First-principles data

| Formula | Symmetry | Functional | Result |
|---|---|---|---|
| SrAl₂GeO₆ | C2/c, no. 15 | r2SCAN | Al 3p electron count per atom (filled states) 0.7; centre of gravity of the occupied Al 3p states with respect to the top of the valence band -2.99 eV; Ge 4s electron count per atom (filled states) 0.5; centre of gravity of the occupied Ge 4s states with respect to the top of the valence band -7.01 eV; Ge 4p electron count per atom (filled states) 1.0; centre of gravity of the occupied Ge 4p states with respect to the top of the valence band -3.83 eV |
| CePdGeH | P4/nmm | r2SCAN | Ce 5d electron count per atom (filled states) 2.1; cerium 5d band centre (filled states only, Fermi level at zero) -2.94 eV; Ce 4f electron count per atom (filled states) 1.1; cerium 4f band centre (filled states only, Fermi level at zero) -0.40 eV; Pd 4d electron count per atom (filled states) 9.2; palladium 4d band centre (filled states only, Fermi level at zero) -3.51 eV |
| Hf2Fe3Pt | P63/mmc | r2SCAN | Hf 5d electron count per atom (filled states) 3.2; hafnium 5d band centre (filled states only, Fermi level at zero) -2.47 eV; Fe 3d electron count per atom (filled states) 6.7; iron 3d band centre (filled states only, Fermi level at zero) -2.62 eV; Pt 5d electron count per atom (filled states) 8.8; platinum 5d band centre (filled states only, Fermi level at zero) -4.50 eV |
| WNCl3 | P-1 | r2SCAN+rVV10 | W 5d electron count per atom (filled states) 3.6; centre of gravity of the occupied W 5d states with respect to the top of the valence band -3.55 eV; N 2p electron count per atom (filled states) 3.8; centre of gravity of the occupied N 2p states with respect to the top of the valence band -2.86 eV; Cl 3p electron count per atom (filled states) 5.3; centre of gravity of the occupied Cl 3p states with respect to the top of the valence band -1.93 eV |
| Ba₂MgGa₃Sn₄ | P4̄m2, no. 115 | r2SCAN | Sn 5s electron count per atom (filled states) 1.5; tin 5s band centre (filled states only, Fermi level at zero) -7.40 eV; Sn 5p electron count per atom (filled states) 3.1; tin 5p band centre (filled states only, Fermi level at zero) -2.78 eV |
| MgIn₂TiO₆ | R3, no. 146 | r2SCAN | In 5s electron count per atom (filled states) 0.5; centre of gravity of the occupied In 5s states with respect to the top of the valence band -4.67 eV; In 5p electron count per atom (filled states) 0.7; centre of gravity of the occupied In 5p states with respect to the top of the valence band -3.02 eV; Ti 3d electron count per atom (filled states) 1.9; centre of gravity of the occupied Ti 3d states with respect to the top of the valence band -2.92 eV |
| Rb₃Y₂SbTe₆ | C2/m, no. 12 | r2SCAN+rVV10 | Rb 4p electron count per atom (filled states) 6.0; centre of gravity of the occupied Rb 4p states with respect to the top of the valence band -11.13 eV; Y 4d electron count per atom (filled states) 1.8; Sb 5s electron count per atom (filled states) 2.0; centre of gravity of the occupied Sb 5s states with respect to the top of the valence band -8.16 eV; Sb 5p electron count per atom (filled states) 2.5 |
| C10H10Cl2N2OS | P-1 | r2SCAN+rVV10 | N 2p electron count per atom (filled states) 3.6; centre of gravity of the occupied N 2p states with respect to the top of the valence band -6.40 eV; S 3p electron count per atom (filled states) 4.4; centre of gravity of the occupied S 3p states with respect to the top of the valence band -1.37 eV; Cl 3p electron count per atom (filled states) 5.1; centre of gravity of the occupied Cl 3p states with respect to the top of the valence band -2.89 eV |
| LaAlSi | I4₁md, no. 109 | r2SCAN | Si 3p electron count per atom (filled states) 3.0; silicon 3p band centre (filled states only, Fermi level at zero) -3.04 eV |
| LaBeThN3 | P21/m | r2SCAN | La 5d electron count per atom (filled states) 1.4; centre of gravity of the occupied La 5d states with respect to the top of the valence band -2.28 eV; La 4f electron count per atom (filled states) 0.2; centre of gravity of the occupied La 4f states with respect to the top of the valence band -1.42 eV; Th 6d electron count per atom (filled states) 1.7; centre of gravity of the occupied Th 6d states with respect to the top of the valence band -2.40 eV |
| C₆H₁₅BaO₁₃P₃ | P1̄, no. 2 | r2SCAN+rVV10 | P 3p electron count per atom (filled states) 1.3; centre of gravity of the occupied P 3p states with respect to the top of the valence band -5.48 eV; O 2p electron count per atom (filled states) 5.0; centre of gravity of the occupied O 2p states with respect to the top of the valence band -3.06 eV |
| La₂Fe₂Al | P4/mbm, no. 127 | r2SCAN | La 5d electron count per atom (filled states) 2.5; lanthanum 5d band centre (filled states only, Fermi level at zero) -1.93 eV; La 4f electron count per atom (filled states) 0.2; lanthanum 4f band centre (filled states only, Fermi level at zero) -1.20 eV; Fe 3d electron count per atom (filled states) 6.7; iron 3d band centre (filled states only, Fermi level at zero) -2.36 eV |
| HfNbMnFe | P4mm, no. 99 | r2SCAN | Hf 5d electron count per atom (filled states) 3.2; hafnium 5d band centre (filled states only, Fermi level at zero) -2.29 eV; Nb 4d electron count per atom (filled states) 4.3; niobium 4d band centre (filled states only, Fermi level at zero) -2.59 eV; Mn 3d electron count per atom (filled states) 6.0; manganese 3d band centre (filled states only, Fermi level at zero) -1.50 eV |
| Y₃In₃Al | C2/m, no. 12 | r2SCAN | Y 4d electron count per atom (filled states) 2.0; yttrium 4d band centre (filled states only, Fermi level at zero) -1.61 eV; In 5s electron count per atom (filled states) 1.1; indium 5s band centre (filled states only, Fermi level at zero) -5.85 eV; In 5p electron count per atom (filled states) 2.4; indium 5p band centre (filled states only, Fermi level at zero) -2.18 eV |
| Fe₂NiP | I4̄, no. 82 | r2SCAN | Fe 3d electron count per atom (filled states) 6.8; iron 3d band centre (filled states only, Fermi level at zero) -2.70 eV; Ni 3d electron count per atom (filled states) 8.8; nickel 3d band centre (filled states only, Fermi level at zero) -2.41 eV; P 3p electron count per atom (filled states) 3.9; phosphorus 3p band centre (filled states only, Fermi level at zero) -5.91 eV |
| Ti₂Cu₃Ga₃ | Pmmm, no. 47 | r2SCAN | Ti 3d electron count per atom (filled states) 3.1; titanium 3d band centre (filled states only, Fermi level at zero) -1.58 eV; Cu 3d electron count per atom (filled states) 9.7; copper 3d band centre (filled states only, Fermi level at zero) -3.07 eV; Ga 4s electron count per atom (filled states) 1.2; gallium 4s band centre (filled states only, Fermi level at zero) -6.60 eV |
| C₃H₁₁AlOSi | C2/c, no. 15 | r2SCAN+rVV10 | Al 3p electron count per atom (filled states) 1.3; centre of gravity of the occupied Al 3p states with respect to the top of the valence band -2.29 eV; H 1s electron count per atom (filled states) 0.8; centre of gravity of the occupied H 1s states with respect to the top of the valence band -3.81 eV; Si 3p electron count per atom (filled states) 1.6; centre of gravity of the occupied Si 3p states with respect to the top of the valence band -4.06 eV |
| Cu₂Ga₂TeS₃ | C2, no. 5 | r2SCAN | Cu 3d electron count per atom (filled states) 9.8; centre of gravity of the occupied Cu 3d states with respect to the top of the valence band -1.93 eV; Ga 4s electron count per atom (filled states) 1.0; centre of gravity of the occupied Ga 4s states with respect to the top of the valence band -8.17 eV; Ga 4p electron count per atom (filled states) 1.7; Te 5s electron count per atom (filled states) 1.7 |
| SrIn₂Ge₂ | P3̄m1, no. 164 | r2SCAN | Ge 4p electron count per atom (filled states) 3.3; germanium 4p band centre (filled states only, Fermi level at zero) -2.58 eV |
| P₄O₆S₄ | I4̄c2, no. 120 | r2SCAN+rVV10 | P 3p electron count per atom (filled states) 1.5; centre of gravity of the occupied P 3p states with respect to the top of the valence band -6.85 eV; O 2p electron count per atom (filled states) 4.8; centre of gravity of the occupied O 2p states with respect to the top of the valence band -5.57 eV; S 3p electron count per atom (filled states) 4.4; centre of gravity of the occupied S 3p states with respect to the top of the valence band -1.47 eV |
| K₂Ba(NO₂)₄ | C2/m, no. 12 | r2SCAN | O 2p electron count per atom (filled states) 4.5; centre of gravity of the occupied O 2p states with respect to the top of the valence band -3.92 eV |
| C₂₈H₂₂N₄O₂ | P1̄, no. 2 | r2SCAN+rVV10 | N 2p electron count per atom (filled states) 3.4; centre of gravity of the occupied N 2p states with respect to the top of the valence band -5.22 eV |
| ScPdSn | P6̄2m, no. 189 | r2SCAN | Sn 5p electron count per atom (filled states) 3.0; tin 5p band centre (filled states only, Fermi level at zero) -3.30 eV |
| ScMgCo₄ | F4̄3m, no. 216 | r2SCAN | Sc 3d electron count per atom (filled states) 2.1; scandium 3d band centre (filled states only, Fermi level at zero) -2.26 eV; Co 3d electron count per atom (filled states) 7.8; cobalt 3d band centre (filled states only, Fermi level at zero) -2.70 eV |
| BaLaCo₄As₄ | P4/mmm, no. 123 | r2SCAN | Ba 5p electron count per atom (filled states) 6.0; barium 5p band centre (filled states only, Fermi level at zero) -13.91 eV; La 5d electron count per atom (filled states) 2.3; La 4f electron count per atom (filled states) 0.2; lanthanum 4f band centre (filled states only, Fermi level at zero) -1.99 eV; Co 3d electron count per atom (filled states) 8.0 |
| YbPt3Ga2 | P6/mmm | r2SCAN | Ga 4s electron count per atom (filled states) 1.1; gallium 4s band centre (filled states only, Fermi level at zero) -7.65 eV; Ga 4p electron count per atom (filled states) 2.2; gallium 4p band centre (filled states only, Fermi level at zero) -4.21 eV |
| La₂Au₄Ga₃Si | P4̄m2, no. 115 | r2SCAN | La 5d electron count per atom (filled states) 2.2; lanthanum 5d band centre (filled states only, Fermi level at zero) -2.52 eV; La 4f electron count per atom (filled states) 0.2; lanthanum 4f band centre (filled states only, Fermi level at zero) -1.95 eV; Au 5d electron count per atom (filled states) 9.5; gold 5d band centre (filled states only, Fermi level at zero) -5.29 eV |
| NaTi₂O₄ | Pnma, no. 62 | r2SCAN+U | Ti 3d electron count per atom (filled states) 2.0; titanium 3d band centre (filled states only, Fermi level at zero) -5.15 eV; O 2p electron count per atom (filled states) 5.0; oxygen 2p band centre (filled states only, Fermi level at zero) -5.40 eV |
| CaY₂Se₄ | Imma, no. 74 | r2SCAN+rVV10 | Y 4d electron count per atom (filled states) 1.8; Se 4p electron count per atom (filled states) 4.9; centre of gravity of the occupied Se 4p states with respect to the top of the valence band -1.95 eV |
| Ti₄ZnInO₂ | P6̄m2, no. 187 | r2SCAN | Ti 3d electron count per atom (filled states) 2.9; titanium 3d band centre (filled states only, Fermi level at zero) -2.18 eV; Zn 3d electron count per atom (filled states) 9.9; zinc 3d band centre (filled states only, Fermi level at zero) -7.12 eV; In 5s electron count per atom (filled states) 1.1; indium 5s band centre (filled states only, Fermi level at zero) -6.25 eV |
| NaSn₂MoF₈ | P1̄, no. 2 | r2SCAN+U | Sn 5s electron count per atom (filled states) 1.7; centre of gravity of the occupied Sn 5s states with respect to the top of the valence band -3.75 eV; Sn 5p electron count per atom (filled states) 0.9; centre of gravity of the occupied Sn 5p states with respect to the top of the valence band -4.00 eV; Mo 4d electron count per atom (filled states) 3.8; centre of gravity of the occupied Mo 4d states with respect to the top of the valence band -2.54 eV |
| SrNi2Sn | P63/mmc | r2SCAN | Ni 3d electron count per atom (filled states) 9.0; nickel 3d band centre (filled states only, Fermi level at zero) -1.62 eV; Sn 5s electron count per atom (filled states) 1.5; tin 5s band centre (filled states only, Fermi level at zero) -8.17 eV; Sn 5p electron count per atom (filled states) 3.5; tin 5p band centre (filled states only, Fermi level at zero) -3.07 eV |